First-principles data

With r²SCAN+U, we obtain for SrNi4O8 [R-3m] a highest magnetic moment on any atom of 1.68 Bohr magnetons, a saturation magnetic polarisation Js of 0.00 T and a lowest energy among non-FM spin configurations, referenced to FM of -3 meV per magnetic atom.
With r²SCAN+U, we obtain for cesium iron fluoride (CsFeF4) [P4/mmm] a highest magnetic moment on any atom of 4.02 Bohr magnetons, a saturation magnetic polarisation Js of 0.00 T and a lowest energy among non-FM spin configurations, referenced to FM of -108 meV per magnetic atom.
With r²SCAN, we obtain for Fe9Ge3O16 [R3m] (remark: the magnetic order is undecided) a highest magnetic moment on any atom of 3.52 Bohr magnetons, a saturation magnetic polarisation Js of 1.12 T, a Fermi-level spin polarization magnitude of 100 % and a lowest energy among non-FM spin configurations, referenced to FM of -71.8 meV per magnetic atom.
With r²SCAN+U, we obtain for silver nickel fluoride (Ag3Ni2F7) [C2/m] a highest magnetic moment on any atom of 1.71 Bohr magnetons, a saturation magnetic polarisation Js of 0.00 T and a lowest energy among non-FM spin configurations, referenced to FM of -18.9 meV per magnetic atom.
As measured, FeCl3 (rhombohedral) has an ordered moment of 4.3 μB (for Fe, neutron diffraction). Calculations on FeCl3 (ferric chloride) [P6_3/mcm] with r²SCAN+U+rVV10 yield a highest magnetic moment on any atom of 4.04 Bohr magnetons, a saturation magnetic polarisation Js of 0.00 T and a lowest energy among non-FM spin configurations, referenced to FM of -8 meV per magnetic atom.
Calculations on lithium manganese bromide (Li2MnBr4) [Cmmm] with r²SCAN+rVV10 yield a highest magnetic moment on any atom of 4.49 Bohr magnetons, a saturation magnetic polarisation Js of 0.00 T and a lowest energy among non-FM spin configurations, referenced to FM of -3 meV per magnetic atom.
With r²SCAN+rVV10, we obtain for potassium manganese tin arsenide (K4Mn2SnAs4) [I-42m] a highest magnetic moment on any atom of 4.23 Bohr magnetons, a saturation magnetic polarisation Js of 0.00 T and a lowest energy among non-FM spin configurations, referenced to FM of -75.8 meV per magnetic atom.
Calculations on MgMnCd2 [Fm-3m] with r²SCAN yield a highest magnetic moment on any atom of 4.16 Bohr magnetons, a saturation magnetic polarisation Js of 0.61 T, a Fermi-level spin polarization magnitude of 25 % and a lowest energy among non-FM spin configurations, referenced to FM of 64.6 meV per magnetic atom.
With r²SCAN, we obtain for cesium manganese chromium selenide (CsMnCrSe2) [I-4m2] a highest magnetic moment on any atom of 4.03 Bohr magnetons, a saturation magnetic polarisation Js of 0.00 T and a lowest energy among non-FM spin configurations, referenced to FM of -542 meV per magnetic atom.
With r²SCAN, we obtain for Mn4O5 [I4/m] a highest magnetic moment on any atom of 3.56 Bohr magnetons, a saturation magnetic polarisation Js of 0.00 T, a Fermi-level spin polarization magnitude of 0.0 % and a lowest energy among non-FM spin configurations, referenced to FM of -32 meV per magnetic atom.
Calculations on YCrSiO5 [C2/c] with r²SCAN+U yield a highest magnetic moment on any atom of 2.31 Bohr magnetons, a saturation magnetic polarisation Js of 0.00 T and a lowest energy among non-FM spin configurations, referenced to FM of -12 meV per magnetic atom.
With r²SCAN, we obtain for Mn4FeB2P [I4/mcm] a highest magnetic moment on any atom of 2.45 Bohr magnetons, a saturation magnetic polarisation Js of 1.69 T, a Fermi-level spin polarization magnitude of 39 % and a lowest energy among non-FM spin configurations, referenced to FM of 34 meV per magnetic atom.